{"formula": "Fe2LaO6Pb", "sg": "R32", "xc": "PBE", "remark": "doubtful: it includes the strain energy of another functional's geometry", "formation energy [eV/atom]": -1.83}
{"formula": "Na3VAs2Cl2", "sg": "Fmm2", "xc": "PET-OMat-S (machine-learned potential)", "formation energy [eV/atom]": -0.77}